First-principles data

DFT-PBEsol predicts that a (21̄1̄2)-oriented Ni₃Co₃C surface (P31m) has an E_surf of 2.47 J m⁻². DFT-r2SCAN gives Hf2GeO2 (P-1) a ΔH_f of -2.50 eV per atom. r2SCAN+U gives TiGaSc₂O₆ (R3̄) a V/N of 12.8 Å³/atom. r2SCAN+U predicts that SrMnWO6 (F-43m) has a ρ of 6.43 g/cm3 and a signed distance to the hull of all other phases (positive above) of 158 meV per atom. PBEsol+DMFT at 600 K with a fixed double counting, paramagnetic gives Pd₄Te (Fdd2) a gap in the paramagnetic DMFT spectral function of 0.0 eV, a m*/m_DFT from DMFT of 1.10, a Sommerfeld coefficient γ per formula unit from DMFT of 7.9 mJ/(mol K²), a largest DMFT instantaneous local moment m_inst along the spin quantisation axis of 0.67 Bohr magnetons and a maximum persistent local magnetic moment along one axis in the paramagnetic state (DMFT) of 0.00 Bohr magnetons. r2SCAN+U gives Cu2Be7O9 (P-4b2) a bulk modulus B of 219 GPa. DFT-r2SCAN predicts that GdSc3O6 (P21/c) (remark: the magnetic order is undecided) has a largest atom-resolved magnetic moment of 6.87 Bohr magnetons, a J_s of 0.66 T and an energy by which FM order is favored over the best competing order of 0.0 meV per magnetic atom. r2SCAN+U predicts that BaCo2RuO5 (Cm) has a magnetization M of 0.11 μB/atom. DFT-r2SCAN predicts that a (1 1 2)-oriented SnIr₅RhScB surface (Imm2) has an E_surf of 2.35 J m⁻². DFT-r2SCAN gives GdVB4 (P6/mmm) (remark: the magnetic order is undecided) a largest atom-resolved magnetic moment of 7.01 Bohr magnetons, a J_s of 0.00 T, a magnitude of the spin polarization at the Fermi level of 0.00 % and an energy by which FM order is favored over the best competing order of 0.0 meV per magnetic atom. DFT-r2SCAN gives a (1 0 0)-oriented fcc iron monohydride surface an E_surf of 1.43 J m⁻². DFT-r2SCAN gives Al₂Fe₁₀Sm (Immm) a G-modulus of 70 GPa and an elastic modulus of 176 GPa.